compound  functional  most stable charge state for E$_{F}$ at midgap [e]  only thermodynamically stable charge state [e]
Pd adsorbed on free-standing single-layer 2H-WSe$_{2}$  dielectric-dependent range-separated hybrid r2SCAN  0.00  0.00